Computed values

LDA predicts that ZnC2S4 (No. 14) (-0.5% uniaxial strain along [001]) has a density of electronic states g(E) within roughly 0.4 eV on either side of the Fermi level of 0.254 states/eV per atom.
SCAN gives ordered Al0.5Ga0.5N (No. 156) (remark: doubtful: it includes the strain energy of another functional's geometry) a formation energy of -1.09 eV per atom.
LDA gives Al4Se3S (Cm) (on the lattice of Ga4Se3S) a hole eff. mass (directional harmonic avg.) of 0.379 mₑ.
SevenNet-l3i5+D3(BJ) (machine-learned potential) predicts that ordered Sc0.25Ga0.5Al0.25N (No. 111) has an atomic volume of 11.9 Å³ per atom.
r2SCAN gives L12 ScIn3 (-1.5% biaxial strain in the (111) plane) (remark: doubtful) a ⟨vF⟩ of 6.021 10⁵ m/s.
PBEsol predicts that ZrO2 (No. 137) (-1.5% uniaxial strain along [001]) has a strain averaged over the two transverse directions of 0.172 %.
rigid-ion Morse (force field) gives MgNiCr4O8 (No. 216) a Hill shear modulus of 73.38 GPa, a Young's modulus (Voigt–Reuss–Hill average) of 194.9 GPa, a stiffness matrix element C11 of 256.7 GPa, a stiffness matrix element C12 of 154.3 GPa, a stiffness matrix element C44 of 93.42 GPa and a ν (Hill average) of 0.328.
SevenNet-l3i5 (machine-learned potential) predicts that V2CSi (R-3m) has an atomic volume of 11.5 Å³ per atom.
PET-MAD-S 1.6 (machine-learned potential) gives 4H-Ge (P63/mmc) (+5.4% shear strain between [1-100] and [11-20]) (remark: without LO-TO splitting) a highest Γ-point phonon frequency of 290 cm-1. Experiment gives unstrained Ge (diamond, Fd-3m) a highest zone-centre phonon of 300.7 cm⁻¹ (single crystal, 298 K, Raman scattering).
PBE predicts that ordered MgS0.5Se0.5 (No. 46) has a crystallographic density Dx of 2.661 g/cm3, a mean NN distance of 2.501 angstrom, an a of 8.256 angstrom, a b lattice parameter of 8.262 angstrom and a c-axis length of 11.68 angstrom.
r2SCAN gives MoPd2NiGe2 (No. 115) (-1.6% biaxial strain in the (100) plane) an avg. in-plane stress (+ = tension) of -2.041 GPa.
PBEsol gives ordered Sr0.5Ca0.5TiO3 (No. 44) a formation energy of -3.22 eV per atom.